Computed values

Tl3TeO3F3 (space group R3m) by HSE06 -> theoretical band gap 4.03 eV